At the r²SCAN level, the (010) surface plane of Hf2 N2 Ti1 (space group C2/m) (remark: on (010), next to Hf) shows a r²SCAN barrier height ΔE‡ for dissociating adsorbed H2O of 0.22 eV and a r²SCAN transition state energy for dissociative chemisorption of H2O of -0.655 eV. Measurements on Ga2O3 (R-3c) find a band gap of 5.1 eV (α, corundum). At the an optimally tuned hybrid with spin-orbit coupling level, corundum-type Ga2O3 shows a calculated electronic band gap of 5.35 eV. According to r²SCAN, Sr3W2O9 (space group C2/c) has a bulk elastic modulus of 107 GPa. In the lab, Cs2 O4 U1 (I4/mmm) shows a density of 6.59 g/cm³ (ceramic, 298 K, theoretical density from X-ray lattice parameters, spark plasma sintered sample, powder XRD). At the r²SCAN level, Cs2 O4 U1 (space group I4/mmm) shows a mass density of 6.49 g cm⁻³, an energy above the lowest-energy combination of other phases of -98 meV per atom and an E_coh per atom of 5.44 eV atom⁻¹. At the r2SCAN+rVV10 level, Mg1 Na1 P1 (space group P4/nmm) shows a formation energy from the elements of -0.76 eV atom⁻¹. According to r²SCAN, Hf2 P1 Zr1 (space group Cmcm) has a shear modulus of elasticity of 69 GPa and a Young modulus of 177 GPa. At the r2SCAN+rVV10 level, Ca6N2Te3 (space group R-3c) shows a net magnetic moment μ of 0.00 μB/atom. According to the study of a defect in DD-RSH-CAM (with r2SCAN's lattice and size correction), magnesium incorporated on the gallium sublattice (MgGa) in Al7 Ga1 O12 (space group R-3) has a DD-RSH-CAM donor transition level below the conduction band minimum of 7.82 eV, a DD-RSH-CAM acceptor ionisation energy of the defect, measured from the valence band edge of 2.13 eV and a depth of the deepest CTL from the closest band edge (DD-RSH-CAM functional) of 2.13 eV. According to r²SCAN, Nb1 Se4 (space group P4/mcc) has a bulk elastic modulus of 56 GPa. According to HSE, ilmenite-type MnGeO3 has a calculated electronic band gap of 3.57 eV. At the G0W0 with spin-orbit coupling level, Hg3 In2 Se6 (space group C2) shows a calculated electronic band gap of 1.11 eV. At the r2SCAN, from the Fermi surface level, Al3 Co2 (space group P-3m1) shows a mean free-carrier plasma frequency ωpl of 4.77 eV. According to r2SCAN+rVV10, Ag4 Se5 Te1 (space group P1) has a net magnetic moment μ of 0.00 μB/atom. At the r2SCAN+U level, Ba1 Mo6 O10 (space group Pnma) shows a mass density of 6.72 g cm⁻³ and an energy above the lowest-energy combination of other phases of 171 meV per atom. At the GGA-PBEsol level, the (013) surface plane of In1 Mg1 Ni1 (space group Fddd) (treated as non-magnetic) shows a surface energy σ of 1.12 J m-2. According to r²SCAN, Ni1 Sn3 Sr1 (space group I4mm) has a formation energy from the elements of -0.44 eV atom⁻¹. At the an optimally tuned hybrid (PBE-based) level, β-Zr2O(PO4)2 shows an optimally tuned short-range exact-exchange fraction of 26.6 % and a spread of the Wannier function used for tuning of 1.33 Å². According to band alignment in G0W0 (on r2SCAN's bands), the (100) surface plane of O5 Sr3 Zr1 (space group I4/mcm) (remark: a learned potential puts a cut that couldn't be used 0.11 J/m² lower; the crystal distorts in a learned potential) has an ionisation energy of the most stable surface (G₀W₀) of 3.21 eV and a G0W0 electron affinity of the most stable surface of -1.50 eV. According to HSE06+D3, S2 Si1 (space group P42/nmc) has a calculated electronic band gap of 2.51 eV. At the r²SCAN level, B6 Fe5 (space group Cmmm) (treated as non-magnetic) shows a calculated electronic band gap of 0.00 eV. According to r²SCAN, La2Ni4Sn3Ge (space group P-4m2) has a mass density of 7.98 g cm⁻³, an energy above the lowest-energy combination of other phases of 32 meV per atom, an E_coh per atom of 4.57 eV atom⁻¹ and a N(EF) of 0.65 per eV per atom. At the r²SCAN level, C2 Cd1 Hf3 (space group P63/mmc) shows a bulk elastic modulus of 148 GPa. According to r2SCAN+rVV10, F6 Mn1 Pd1 (space group R-3) has a shear modulus of elasticity of 31 GPa and a Young modulus of 78 GPa. According to G₀W₀@r2SCAN, Ca1 O3 (space group Aea2) (start: r²SCAN) has a smallest direct quasiparticle gap from G0W0 on top of r2SCAN of 5.99 eV and a minimum direct gap minus fundamental gap from G0W0 on top of r2SCAN of 0.00 eV.